Q: What does HSE06 hybrid DFT give for BaSr2NiS2O2 (P1)?
A: The net magnetic moment is 0.25 μB per atom.

Q: What does rMS-RPBEl give for Fe2Ga2S5 (P-3m1) (+2.4% axial strain along [11-20] at fixed cross-section) (remark: not the ground state)?
A: The net magnetic moment is 0.89 μB per atom.

Task: estimate the r2SCAN meta-GGA result for TiAu2Cu (P4mm).
Answer: net magnetic moment 0.26 μB per atom

Task: estimate the r2SCAN meta-GGA result for NbFeP (F-43m) (in the NbFeAs lattice).
Answer: net magnetic moment 0.00 μB per atom

Task: estimate the r2SCAN meta-GGA result for Pt7Ni (Fm-3m) (remark: doubtful).
Answer: net magnetic moment 0.43 μB per atom

Q: What does GGA-PBEsol give for NiCo3 (Pm-3m) (in the MoCo3 lattice)?
A: The net magnetic moment is 1.41 μB per atom.

Q: What does r2SCAN meta-GGA give for LaPdMnGe2 (I-4m2) ((110) biaxial strain, ε = +1%)?
A: The net magnetic moment is 0.84 μB per atom.

Task: estimate the r2SCAN meta-GGA result for Sr2Cr2OSe2F2 (I4/mmm) (at 12 gigapascals).
Answer: net magnetic moment 0.89 μB per atom

Q: What does GGA-PBEsol give for Ta2FeCoPt4 (Cmmm)?
A: The net magnetic moment is 0.42 μB per atom.

Task: estimate the GGA-PBEsol result for spinel CuGa2O4 (Fd-3m).
Answer: net magnetic moment 0.14 μB per atom

Task: estimate the r²SCAN+SOC result for VNi2Si2 (I4/mmm).
Answer: net magnetic moment 0.22 μB per atom

Q: What does optB88-vdW+U give for SmOsGe3 (I4mm) (in the LaOsGe3 lattice)?
A: The net magnetic moment is 1.18 μB per atom.

Q: What does OFR2 give for FeCo2PdN (P4/mmm) ([110], [001] shear strain component = +2.25%)?
A: The net magnetic moment is 1.24 μB per atom.

Q: What does HISS give for Ba3FeBi2O9 (P-3m1) ([11-20], [1-100] shear strain component = +4.5%)?
A: The net magnetic moment is 0.31 μB per atom.

Q: What does PBEsol+SOC give for MnN (I4/mmm)?
A: The net magnetic moment is 0.00 μB per atom.

Task: estimate the GGA-PBEsol result for LaMnCo2 (R-3m).
Answer: net magnetic moment 0.85 μB per atom

Task: estimate the vdW-DF-cx result for MoV2S6 (R-3) (in the MoSn2S6 lattice).
Answer: net magnetic moment 0.45 μB per atom

Q: What does DFT-LDA give for Zr2FeZn3 (R-3m)?
A: The net magnetic moment is 0.00 μB per atom.

Task: estimate the HSE06 hybrid DFT result for B19 TiAu (Pmma) (+1.5% biaxial strain in the (001) plane, other dimensions held).
Answer: net magnetic moment 0.66 μB per atom

Task: estimate the GGA-PBEsol result for VMoF6 (R-3).
Answer: net magnetic moment 0.62 μB per atom

Task: estimate the PBEsol+SOC result for HfFeIrAl (F-43m) (in the HfFeIrIn lattice).
Answer: net magnetic moment 0.00 μB per atom

Task: estimate the r²SCAN+rVV10 result for Ge2MnSe4 (R-3m) (at 2 gigapascals).
Answer: net magnetic moment 0.52 μB per atom

Task: estimate the v2-sregTM result for Sc2MnNi2Sn (P-3m1).
Answer: net magnetic moment 0.68 μB per atom

Task: estimate the HSE06 hybrid DFT result for CrAl2ScN (P4/mmm) (in the CrFe2ScN lattice).
Answer: net magnetic moment 0.47 μB per atom

Task: estimate the N12-SX result for NbMoSeTe3 (P3m1) (+3% biaxial strain parallel to (0001), zero out-of-plane strain).
Answer: net magnetic moment 0.09 μB per atom

Task: estimate the HSE03 result for tetragonal Fe2B (I4/mcm).
Answer: net magnetic moment 1.78 μB per atom
Measurements on it find a saturation moment per atom of 1.27 μB (CuAl2 type).

Task: estimate the DFT-LDA result for MnSi2 (Fm-3m).
Answer: net magnetic moment 0.33 μB per atom

Q: What does r2SCAN meta-GGA give for Co5As (Cmmm) (remark: doubtful: it relaxed to a cell whose proportions differ from the given one's by over 8%)?
A: The net magnetic moment is 1.48 μB per atom.

Task: estimate the vdW-DF-cx result for Ti2PdAl3 (R-3m).
Answer: net magnetic moment 0.26 μB per atom

Task: estimate the DFT-LDA result for La2Mn2O3Se2 (I4/mmm).
Answer: net magnetic moment 0.00 μB per atom

Q: What does r²SCAN+rVV10 give for K2MnCl4Br2 (I4/mmm)?
A: The net magnetic moment is 0.33 μB per atom.

Q: What does HSE06 hybrid DFT give for CsNdS2 (R-3m)?
A: The net magnetic moment is 0.75 μB per atom.